Co3NiSi8 (space group Pm-3m), Ag substituting for Ni, 1 in 4; DFT (r2SCAN) (remark: doubtful); substitution energy E$_{sub}$ 3.1 eV
α-cristobalite SiO2 (space group P41212), (100) surface, 4.9 Å film; DFT (PBE); surface formation energy 0.6 J m-2 [measured: SiO2 (phase not stated): mean surface energy 0.287 J/m²]
half-Heusler RuTaSb, $\mathrm{Ru_{Sb}}^{0}$ center, 24-atom host supercell, chemical potentials taken from the elemental phases; DFT (PBE); E$_{form}$ 3.7 eV
Be24HfMn (space group C2/m), Zn substituting for Be (site 5 of 10), 1 in 24; DFT (PBE); density of states within about 0.4 eV of the Fermi energy 0.207 states/eV per atom; spin polarisation near the Fermi level -3.59 %; total spin moment per cell 2.276 Bohr magnetons; largest single-site spin moment (m$_{max}$) 2.429 Bohr magnetons